Calculated properties

Within DD-RSH-CAM, Mg on Hf's site in HfO2 in Pca21 (remark: a charge may not be stable) is found to have a highest stable defect charge state of 2 e and a lowest value of q among the stable charge states of -2 e.
A Ta<sub>Ga</sub> center in β-gallia in C2/m (4i site, CN = 6 (O), mean d = 2.00 Å) was studied in DD-RSH-CAM (remark: a lower state may be missing; a further charge may be stable), where its highest stable defect charge state equals 2 e and its lowest value of q among the stable charge states equals 0.00 e.
A Ge<sub>Se</sub> center in 2H-tungsten(IV) selenide in P6<sub>3</sub>/mmc was studied in r2SCAN+rVV10 with HSE06 band edges, where its highest stable defect charge state equals 0.00 e and its lowest value of q among the stable charge states equals -2 e.
Within r2SCAN with HSE06 band edges, a B<sub>P</sub> center in zinc-blende aluminium phosphide in F-43m (remark: a further charge may be stable) is found to have a highest stable defect charge state of 0.00 e and a lowest value of q among the stable charge states of -2 e.
A Fe<sub>B</sub> center in zinc-blende boron monophosphide was studied in hybrid DFT (HSE06) (remark: this method missed its lab check), where its highest stable defect charge state equals 1 e and its lowest value of q among the stable charge states equals -1 e.
Within hybrid DFT (HSE06), a K<sub>i</sub> center in 2H-tungsten disulphide (remark: a lower state may be missing; this method missed its lab check) is found to have a highest stable defect charge state of 1 e and a lowest value of q among the stable charge states of 0.00 e.
Within hybrid DFT (HSE06), a W<sub>Y</sub> center in C-type yttrium(III) oxide (substitutional site 8a, coordination number 6 with O ligands, mean bond length at the site 2.28 Å) is found to have a highest stable defect charge state of 3 e.
A Sr<sub>In</sub> center in InP (indium(III) phosphide) was studied in hybrid DFT (HSE06) (remark: not checked against measurements), where its highest stable defect charge state equals 1 e and its lowest value of q among the stable charge states equals -1 e.